DFT results

O_i defect in amorphous In-Ga-Zn oxide, cation ratio In:Ga:Zn = 10:1:1, peroxide configuration when the defect charge is 0, one O coordinated to In at 2.13 and 2.20 Å, the other to In at 2.14, 2.29 and 2.47 Å / HISS (remark: a learned potential made the glass; not checked against measurements, and a related check on crystals missed; one site in one model) / transition level below conduction band (0/-2) 1.15 eV / transition level above valence band (0/-2) 1.84 eV
gas-phase reaction CHI3 → CHI2 + I / ωB97M-V//PBE0-D3(BJ) / bond dissociation enthalpy at 298 K 177.5 kJ/mol / Gibbs energy of reaction at 298 K and 1 bar 134 kJ/mol / Gibbs energy of reaction at 500 K and 1 bar 104 kJ/mol / Gibbs energy of reaction at 700 K and 1 bar 73 kJ/mol
CuAl2 in I4/mcm, free-standing 0.57 nm thick (110) film, 5 atomic layers, both faces Al-terminated and cut 1.35 Å above the next Al layer, with 4.9 N atoms/nm² adsorbed in an ordered layer on the top face / RPBE on rescaled r2SCAN geometries / density of states at the Fermi level (per atom of the conductor) 0.598 states/(eV atom)
zinc-blende SiGe in F-43m, B on Si's site next to a vacancy of Ge, an ordered alloy, net spin 1 μB at charge 0 and 0 μB at charge -1 / HISS (remark: the same atoms are lower as another defect; the spin is unsure; such values missed their lab check) / emission width at 0 K (electron capture at charge 0) 0.07 eV / emission width at 0 K (hole capture at charge -1) 0.08 eV
an isolated pair of neutral B and Te atoms, lowest electronic state found, positive if the Te end is positive / scalar-relativistic r2SCAN / dipole moment (1 Å apart) 1.29 D / dipole moment (1.1 Å apart) 1.49 D / dipole moment (1.2 Å apart) 1.39 D / dipole moment (1.3 Å apart) 1.25 D / dipole moment (1.4 Å apart) 1.11 D / dipole moment (1.5 Å apart) 0.96 D
the gas-phase dissociative ionization e⁻ + SiH(OH) → SiH + OH⁺ + 2 e⁻ / B2GP-PLYP-D3(BJ)//ωB97X-D3(BJ) (remark: not checked against measurements) / thermochemical threshold energy at 0 K 18.00 eV
gas-phase dissociative ionization e⁻ + MoCl4(NCMe)2 → MoCl3(NCMe)2 + Cl⁺ + 2 e⁻, NCMe: acetonitrile / B2GP-PLYP-D3(BJ)//ωB97X-D3(BJ) (remark: not checked against measurements) / thermochemical threshold energy at 0 K 15.85 eV
tetragonal (P42/nmc) HfO2, clamped to the polar phase's (001) plane at +1% biaxial strain, in its own lowest orientation / r2SCAN+rVV10 / mean Born effective charge of Hf 5.24 e / mean Born effective charge of O -2.62 e
solid Ga(iPr-guan)2(NMe2), molecular crystal, sp. gr. P21/c, Z(primitive) = 4 / r2SCAN-D4//rev-vdW-DF2 (remark: the same calculation in rev-vdW-DF2 missed its lab check on differences between like compounds) / static sublimation energy (no vibrations) 115.6 kJ/mol / sublimation enthalpy at 298 K (estimated as the static energy minus 2RT) 110.6 kJ/mol / D4 dispersion part of the static sublimation energy 83.1 kJ/mol
a single Cu adatom at a B step (with a triangular microfacet), with Si in every second site of its edge, of Cu(111) / GGA-PBEsol (remark: the same calculation in r2SCAN+rVV10 missed its lab check on metal adatoms; the added element's arrangement is assumed) / adsorption energy at the step's foot, from the free atom (negative if bound) -3.765 eV
the gas-phase reaction ZrCl(OiPr)3 → Zr(OiPr)3 + Cl / ωB97M-V//PBE0-D3(BJ) (remark: not checked against measurements) / bond dissociation enthalpy at 298 K 511.1 kJ/mol / Gibbs energy of reaction at 298 K and 1 bar 464 kJ/mol / Gibbs energy of reaction at 500 K and 1 bar 431 kJ/mol / Gibbs energy of reaction at 700 K and 1 bar 398 kJ/mol
borophosphosilicate glass (BPSG) with 3 B and 2 P atoms per 14 Si atoms (Si28B6P4O75 cell), reaction B-O + H2 → B-H + H-O of one molecule with one B-O bond, single site picked for low TS energy, d(B–O) = 1.35 Å, attacked B coordination 3 O, leaving O coordination 1 B + 1 Si, ∠B–O–Si = 134° / r2SCAN+rVV10 (remark: this method missed its lab check on reaction energies; the glass is a bond-switching model; the attacked bond doesn't fully break) / free energy of reaction (each gas at 1 bar, 25 °C) 1.12 eV / free energy of reaction (each gas at 1 bar, 400 °C) 1.65 eV / free energy of reaction (each gas at 1 bar, 900 °C) 2.37 eV
methylated amorphous SiO2 as a model for SiOCH, with 2.8 Si–CH3 nm⁻² and 1.4 OH nm⁻², reaction [CH3O3S]* + Ru(EtCp)2 → EtCp* + [CH3O3S]Ru(EtCp) (Ru(EtCp)2 = bis(ethylcyclopentadienyl)ruthenium) at a full inhibitor layer of methanesulfonic acid (bound by MeSO3H + OH* → CH3SO3* + H2O; 0.7 per nm²), 1.45 nm² supercell, gas pressure 10 Pa / transition-state theory on r2SCAN+rVV10 (remark: not checked against measurements; a higher saddle may lie on the way; from a constrained structure, not a true saddle; one patch of a glass that a learned potential made; the slab may have a lower form; with estimated vibrations) / log10 of the net rate per site in s⁻¹, ignoring competing reactions (150 °C) -41.3 / log10 of the net rate per site in s⁻¹, ignoring competing reactions (250 °C) -33.6 / log10 of the net rate per site in s⁻¹, ignoring competing reactions (350 °C) -28.4
gas-phase reaction CH3CH(CH3)NC(CH3)NC(CH3)CH3 → CH3CH(CH3)NCCH2 + CH3C(CH3)NH / PBE0-D3(BJ) (remark: not checked against measurements) / reaction enthalpy at 298 K 137.2 kJ/mol / reaction entropy at 298 K and 1 bar 177 J/(mol K)
4H-SiC, C antisite on the Si site neighboring a C antisite on the Si site, 4H polytype, charge +2, C1 symmetry, local vibrational mode: the highest of 4 found about its light atoms, mainly a stretch of C-C / r²SCAN (remark: the structure may be metastable in r2SCAN; the structure changed as it relaxed; further local modes may be missing) / share of the mode's kinetic energy (on the defect's C with the shorter distance to its nearest C) 0.53 / share of the mode's kinetic energy (on a C 1.50 Å from the defect's C) 0.41 / angle of the motion from the c axis (for the defect's C with the shorter distance to its nearest C) 61 degrees
the reaction CH3CHCH2* → CH3CHCH* + H* on Ni-terminated δ-Ni2Si(100) (axes b < a < c) / optB88-vdW//rev-vdW-DF2 (remark: the same calculation in rev-vdW-DF2 missed its lab check) / activation barrier from the adsorbed reactant 1.02 eV / energy of the transition state relative to the gas-phase reactant -0.35 eV